DFT results

monoclinic CuC4ONH7Cl (C2/m) was studied in r2SCAN+rVV10, where its C 2p electron count per atom (filled states) equals 2.8, its occupied C 2p band center relative to the valence band maximum equals -5.76 eV, its O 2p electron count per atom (filled states) equals 4.4, its occupied O 2p band center relative to the valence band maximum equals -7.07 eV, its Cl 3p electron count per atom (filled states) equals 5.7 and its occupied Cl 3p band center relative to the valence band maximum equals -2.44 eV.
Within r2SCAN+U, FeTi4(PO4)6 (P-1) is found to have a Fe 3d electron count per atom (filled states) of 6.1, an occupied Fe 3d band center relative to the valence band maximum of -3.29 eV, a Ti 3d electron count per atom (filled states) of 1.9, an occupied Ti 3d band center relative to the valence band maximum of -4.80 eV, a P 3p electron count per atom (filled states) of 1.0 and an occupied P 3p band center relative to the valence band maximum of -6.09 eV.
tetragonal Sr2IrSbN (P4/mmm) was studied in r2SCAN+rVV10, where its N 2p electron count per atom (filled states) equals 4.2 and its normalized first moment of the occupied N 2p projected density of states about E_F equals -4.88 eV.
Within DFT-r2SCAN, Ca2RhCu3Ga4 (P-4m2) is found to have a Rh 4d electron count per atom (filled states) of 8.5, a normalized first moment of the occupied Rh 4d projected density of states about E_F of -2.55 eV, a Cu 3d electron count per atom (filled states) of 9.7, a normalized first moment of the occupied Cu 3d projected density of states about E_F of -3.40 eV, a Ga 4s electron count per atom (filled states) of 1.3 and a normalized first moment of the occupied Ga 4s projected density of states about E_F of -6.46 eV.